First-principles data

- Sc8Sn (I4/mmm): r2SCAN plasma frequency 1.74 eV, rms Fermi velocity 1.51 ×10⁵ m/s, resistivity times mean free path 27.1 ×10⁻¹⁶ Ω m², lowest plasma frequency 1.72 eV, highest plasma frequency 1.78 eV, resistivity times mean free path along best axis 23.3 ×10⁻¹⁶ Ω m²
- Sr2Au9Zn3 (C222): r2SCAN mean Bader charge (Sr) 1.45 e, mean Bader charge (Au) -0.50 e, mean Bader charge (Zn) 0.54 e